First-principles data

reaction TeH(NCO)(g) + e⁻ → Te(NCO)(g) + H⁻(g)
functional: r2SCAN-D4//ωB97X-D3(BJ)
remark: not checked against measurements
thermochemical threshold E_th(0 K): 1.84 eV

Me-amd loss from adsorbed Al(Me-amd)(C₂H₅), giving Al(C₂H₅)* + Me-amd*, on Al/Sc-terminated Al₃Sc(111), Me-amd: N,N'-dimethylacetamidinate
functional: RPBE//rev-vdW-DF2
remark: this method puts whole depositions too far uphill
reaction energy for separately adsorbed reactants and products: 0.36 eV

rutile-phase TiO₂, (110) film strained 25% of the way to the lattice of SnO2, space group Imma
functional: r2SCAN+rVV10
remark: not checked against measurements; its symmetry isn't settled
mean distance between titanium and its coordinating neighbours: 1.961 Å
minimum bond length around Ti: 1.856 Å
Ti effective coordination number: 5.8
max. Ti displacement from ideal site: 0.14 Å
max. O displacement from ideal site: 0.01 Å

amorphous mixed oxide of indium, gallium and zinc in the atomic proportions 1:1:4, Ga atom (bonded to 5 O at 1.83 to 2.15 Å), sample 3, generated by quenching, no defect introduced
functional: r2SCAN with semicore states
remark: such values missed their lab check; a learned potential made the glass
nuclear quadrupole coupling constant C_Q of ⁷¹Ga: 27.6 MHz

a rearranged form of fluorinated wurtzite ZnO(10-10), with F, after adsorbing 6.0 HF per nm², 1.34 nm² cell
functional: HSE06//r2SCAN+rVV10
remark: a rebuilt layer, which a real surface needn't reach
vacuum-level shift ΔE_vac from the unmodified surface, with the slab-interior potential as reference: -0.39 eV

AlN (wurtzite), In content 12.5% and La content 12.5% of cation sites, zero stress, one Al₃₆In₆La₆N₄₈ special quasirandom structure (SQS), single-domain
functional: HSE06
remark: not checked against measurements
stiffness coefficient C11: 293 GPa
stiffness coefficient C12: 126 GPa
stiffness coefficient C13: 106 GPa
stiffness coefficient C33: 292 GPa
stiffness coefficient C44: 82 GPa

gaseous ZnMe(CH2tBu), name: methyl(neopentyl)zinc
functional: ωB97M-V//ωB97X-D3(BJ)
VIE: 8.88 eV

the reactant complex of the gas-phase ligand exchange Pt(CH3)2(cod) + AlH3 → PtH(CH3)(cod) + AlH2(CH3), singlet; cod: 1,5-cyclooctadiene
functional: PBE0-D3(BJ)//ωB97X-D3(BJ)
remark: not checked against measurements
enthalpy relative to the separated reactants at 298 K: -71.8 kJ/mol

gas-phase reaction ZnH(NEtMe) → ZnH2 + MeN=CHMe
functional: CCSD(T)//PBE0-D3(BJ)
remark: not checked against measurements
ΔH‡ (298 K), one step: 160.0 kJ/mol

OH-terminated α-cristobalite SiO₂(101), 4.9 single SiOH/nm², reaction OH* + aniline → NHPh* + H2O (surface group's replacement), periodic surface cell, 1.63 nm²
functional: transition-state theory on RPBE//r2SCAN+rVV10
remark: not checked against measurements
log10 of the gas-surface reaction rate in s⁻¹ per free site at a reactant gas pressure of 1 Torr and 100 °C: -25.9
log10 of the gas-surface reaction rate in s⁻¹ per free site at a reactant gas pressure of 1 Torr and 200 °C: -20.5
log10 of the gas-surface reaction rate in s⁻¹ per free site at a reactant gas pressure of 1 Torr and 300 °C: -17.0
log10 of the gas-surface reaction rate in s⁻¹ per free site at a reactant gas pressure of 1 Torr and 400 °C: -14.5

reaction dmap* + H2O* → Hdmap* + OH* on Ni(111), Hdmap: 1-dimethylamino-2-propanol, dmap: 1-dimethylamino-2-propoxide
functional: r2SCAN+rVV10//rev-vdW-DF2
remark: the same calculation in rev-vdW-DF2 missed its lab check
transition-state energy relative to the separately adsorbed reactants: 0.59 eV

gaseous BaI, name: barium monoiodide
functional: ωB97M-V without VV10//ωB97X-D3(BJ)
permanent dipole moment (PDM): 4.86 D

amorphous mixed oxide of indium, gallium and zinc in the atomic proportions 4:1:1, Zn atom (neighbours O at 1.93, 1.95, 2.18 and 2.19 Å; H at 1.90 Å; nearest metal In at 2.76 Å; 1.9 Å from the defect) at an O vacancy holding two H (charge +2; as one H on metal and a hydroxyl; the missing O was bonded to 3 In and 1 Zn; nearest metals Zn at 1.9 Å, In at 2.1 Å, In at 2.2 Å, In at 2.4 Å and In at 3.6 Å)
functional: HSE06 ΔSCF on r2SCAN geometries
remark: not checked against measurements; a learned potential made the glass; without the cell's charged background, about 0.2 eV higher per unit of positive charge
Zn 2p XPS binding energy shift vs. the mean over Zn atoms in the defect-free film: 0.62 eV

fluorinated monoclinic HfO2(-111), with 18.3 F per nm², reaction Hf* + 4 F* + Hacac(g) → Hf vacancy + HfF3(acac)(g) + HF(g) at a top Hf atom (originally bonded to already come out onto the surface, 6.3 Å from its site, and has 6 F), in a rebuilt form of the surface, 1.31 nm² cell
functional: HSE06-D3(BJ)//r2SCAN+rVV10
remark: r2SCAN+rVV10 missed its lab check on which materials etch; the surface has many rebuilt forms, and lower ones may exist; the surface is metastable, as it has a lower form
overall reaction energy, normalized per atom removed: 2.35 eV

C15 Be₂Ta, geometry optimized at the r²SCAN level
functional: GGA-PBEsol
ρ₀λ product (constant mean free path approximation): 15.9 ×10⁻¹⁶ Ω m²

titanium disilicide (TiSi₂) (Fddd, No. 70), C54 structure, axes b < a < c, in biaxial tension in (010), equal strains in the plane, free along its normal
functional: GGA-PBEsol
remark: past the first instability in r2SCAN
average in-plane true stress at 10% biaxial strain: 22.2 GPa
average in-plane true stress at 12% biaxial strain: 23.1 GPa
average in-plane true stress at 14% biaxial strain: 23.5 GPa
average in-plane true stress at 16% biaxial strain: 23.6 GPa
average in-plane true stress at 18% biaxial strain: 23.1 GPa
average in-plane true stress at 20% biaxial strain: 22.6 GPa